DFT results

monoclinic Al₂Sn₂O₇ (C2/m, monoclinic) was studied in r²SCAN (remark: doubtful), where its unit-cell edge length a equals 7.098 Å.
tetragonal Hf₃SnO₈ (P4̄m2, tetragonal) (lattice parameters set to Hf₃TiO₈ values) was studied in GGA-PBE, where its mean nearest-neighbour distance equals 2.049 Å and its average distance from the Sn site to its 4 nearest neighbors equals 2.054 Å.